DFT results

W [Im-3m], I migration by the interstitial mechanism, under 1 bar each of HI and H2, as if the solution stayed dilute and no compound formed; r2SCAN+rVV10 + harmonic transition-state theory on rescaled r2SCAN geometries and vibrations (remark: not checked against measurements; the small cell strains the interstitial, raising its energy; the small cell strains the saddle, raising its energy); log10 permeability in atoms/(m·s) at 100 °C -188.9; log10 permeability in atoms/(m·s) at 400 °C -97.4; log10 permeability in atoms/(m·s) at 800 °C -54.8